Simulation summary

Q: What does r2SCAN+rVV10 give for tetragonal Ag5(PO4)Te [P4/nmm]?
A: The D_calc is 7.18 g/cm3, the signed distance to the hull of all other phases (positive above) is -3 meV per atom and the E_coh is 4.01 eV per atom.

Task: estimate the r2SCAN+D4 result for cubic antimony trifluoride [I-43m].
Answer: D_calc 3.65 g/cm3 and signed distance to the hull of all other phases (positive above) 43 meV per atom
In experiments on SbF3 (orthorhombic, Ama2), the density is 4.379 g/cm³ (294 K).